Computed values

Task: estimate the rev-vdW-DF2 result for the elementary step Co(CO)* → Co* + CO* on the Si-terminated CoSi₂(111) slab (remark: the barrier may be too low, as DFT didn't follow the whole path).
Answer: d(Co–C) at the transition state for the bond being cleaved 4.01 angstrom, magnitude of the TS imaginary frequency with the slab atoms held fixed 20 cm^-1, net Bader charge on the adsorbate in the activated complex -0.82 e and ZPE correction to the forward barrier -0.03 eV

Q: What does rev-vdW-DF2//r2SCAN+rVV10 give for adsorbed MoO₂Cl₂ on bare amorphous HfO₂ (not dissociated, surface concentration 0.84E14 cm-2) (remark: not checked against measurements; one small patch, and a learned potential made the glass)?
A: The electronic adsorption energy ΔE_ads, exothermic negative is -2.63 eV.

Q: What does r2SCAN on HSE06 geometries give for the vacancy-P pair (V_Si–P_Si) in 3C-SiC in No. 216 (3C polytype, charge state -1, S = 1, approximately Cs symmetry)?
A: The integrated spin density summed over all C sites is 1.94 electrons, the integrated spin density summed over all P sites is 0.00 electrons and the integrated spin density summed over all Si sites is 0.06 electrons.

Task: estimate the r2SCAN with a full core hole result for an O atom (neighbours Ga at 1.81 Å (which has 4 O), Zn at 1.86 Å (4 O), Zn at 1.93 Å (4 O)) in amorphous InGaZnO_x (In/Ga/Zn molar ratio 1/1/4) (defect-free, melt-quenched sample 6, broadened by 1 eV, energy scale aligned to the experimental peak of ZnO) (remark: such values missed their lab check; a learned potential made the glass).
Answer: O K-edge onset energy (σ = 0.25 Mb) 532.38 eV, O K-edge XAS centroid (528–548 eV) 538.79 eV, oxygen K-edge absorption peak energy (1st of 4 peaks) 535.0 eV, E_peak (O K-edge XAS, 2nd of 4 peaks) 536.7 eV, hν at O K-edge XAS peak 3 of 4 540.9 eV and energy of the 4th of 4 peaks in the oxygen K-edge X-ray absorption spectrum 542.7 eV

Task: estimate the dielectric-dependent range-separated hybrid r2SCAN result for an adatom of Ti on free-standing monolayer WS2 (2H) under 2% biaxial tension.
Answer: preferred charge state when the Fermi level lies at the middle of the band gap 0.00 e, upper limit of the stable charge-state range 2 e and lowest thermodynamically stable charge state 0.00 e

Task: estimate the DFT (r2SCAN) result for an In atom (bonded to 4 O; 3.90 Å from the defect) at an O vacancy (charge +2; the missing O was bonded to 4 In; nearest metals In at 2.2 Å, In at 2.6 Å, In at 2.7 Å, In at 2.8 Å and In at 3.6 Å) in amorphous In₂O₃ (remark: such values missed their lab check, which had only other elements; a learned potential made the glass; includes a lasting rearrangement of the glass).
Answer: indium-115 quadrupolar coupling C_Q 282 MHz and asymmetry parameter η of the electric field gradient tensor 0.82

Q: What does optB88-vdW//rev-vdW-DF2 give for the reaction TiCpCl3* → TiCpCl2* + Cl* on Al-terminated Al3Ti(110) precovered with 17.1 Al per nm² (A = 1.4 nm²) (remark: the same calculation in rev-vdW-DF2 missed its lab check on clean surfaces' barriers; the path may rise further; only an estimate, as no saddle converged)?
A: The activation energy (Ea) relative to the adsorbed reactant state is 0.21 eV and the transition-state energy relative to the gas-phase reactant is -0.70 eV.

Task: estimate the harmonic transition-state theory on optB88-vdW//rev-vdW-DF2 result for the reaction Rh(MeCp)(chd)* → Rh(cyclo[C(CH2)CHCHCHCH])(chd)* + H* on Rh(100) (chd: 1,3-cyclohexadiene) (remark: the same calculation in rev-vdW-DF2 missed its lab check on barriers).
Answer: log10 of the reactive sticking coefficient at 300 °C 0.0